First-principles data

BN [No. 216], O_N center, charge 0, spin 1/2, about Td symmetry, nucleus: B with 3 N at 1.53 Å and 1 O at 1.65 Å, with the most spin, mean of 4 alike by r2SCAN on HSE06 geometries (remark: this charge is never the stable one; may not be the lowest state of this charge; not fully relaxed; the cell is far too small for this state; in a test radical the isotropic part was over 25% off the all-electron value) => ¹¹B isotropic HFCC 7.99 MHz, axial part b of the boron-11 hyperfine tensor (where A∥ = a + 2b) 2.91 MHz
diamond cubic Si, S_Si–B_Si pair, charge 0, spin 1/2, about C3v symmetry, nucleus: B with 3 Si at 2.02 Å, part of the defect and with the most spin by DD-PBE0 on HSE06 geometries (remark: probably depends on the cell's size) => ¹¹B isotropic HFCC 25.2 MHz, axial part b of the boron-11 hyperfine tensor (where A∥ = a + 2b) 12.7 MHz, boron-11 quadrupole coupling constant (QCC) 3.22 MHz, spin-up minus spin-down electron count in the atom's Voronoi cell 0.242 electrons
wurtzite GaN, B_Ga center, charge +1, spin 1/2, about C3v symmetry, nucleus: B with 3 N at 1.53 Å, part of the defect, 2.75 Å from the atom with the most spin by r2SCAN on HSE06 geometries (remark: in a test radical the isotropic part was over 25% off the all-electron value) => ¹¹B isotropic HFCC -0.53 MHz, axial part b of the boron-11 hyperfine tensor (where A∥ = a + 2b) 0.46 MHz
alpha-quartz SiO2 [No. 154], B_Si center, charge +1, spin 1, about C2 symmetry, nucleus: B with 4 O at 1.41 to 1.47 Å, part of the defect, 1.47 Å from the atom with the most spin by r2SCAN on HSE06 geometries (remark: a lower, rearranged state exists; HSE06, which gave the structure, may spread the hole too far; in a test radical the isotropic part was over 25% off the all-electron value) => ¹¹B isotropic HFCC -17.8 MHz, axial part b of the boron-11 hyperfine tensor (where A∥ = a + 2b) 0.95 MHz